Q: What does r2SCAN meta-GGA give for Rh4GeSb3 [Pm, No. 6]?
A: The density is 9.91 g/cm³, the energy above the lowest-energy combination of other phases is 11 meV/atom, the cohesive energy is 4.67 eV/atom and the D(E_F) is 0.39 per eV per atom.

Task: estimate the r2SCAN meta-GGA result for B2 HfCo.
Answer: density 12.39 g/cm³, energy above the lowest-energy combination of other phases -169 meV/atom, cohesive energy 5.96 eV/atom and D(E_F) 0.38 per eV per atom

Task: estimate the r2SCAN meta-GGA result for LaPdSn [P-62m].
Answer: density 8.37 g/cm³, energy above the lowest-energy combination of other phases -47 meV/atom, cohesive energy 4.73 eV/atom and D(E_F) 0.25 per eV per atom

Task: estimate the r2SCAN meta-GGA result for LaZnPO [P4/nmm, No. 129].
Answer: density 5.76 g/cm³, energy above the lowest-energy combination of other phases -112 meV/atom and cohesive energy 5.00 eV/atom